Within vdW-DF, LaAgLi (P-6m2) is found to have a lowest ω_opt(Γ) (< 0 if imaginary) of 89.85 cm⁻¹.
Within PBEsol, a freestanding sheet of TaSe₂ is found to have a lowest ω_opt(Γ) (< 0 if imaginary) of 152.2 cm⁻¹.